Calculated properties

DFT-LDA predicts that a neutral Sn vacancy (next to 1 Ge and 3 Si) in Sn2GeSi (P3m1) (32-atom cell) has a theoretical gap between filled and empty levels of 0.000 eV.

HSE06@PBE predicts that a sheet of Pb8SeS7 has an ionization energy of 4.83 eV.

GGA-PBEsol gives the (010) facet of Ge2PtZr (Pmn21, orthorhombic) (6.2 Å slab) a mean distance to the nearest neighbour of 2.595 Å, a distance between the film's outermost nuclei of 4.648 Å and a shortest distance between two atoms of 2.515 Å.

GGA-PBEsol gives Nb3P4Ta (C2, monoclinic) a volume of 15.5 Å³/atom.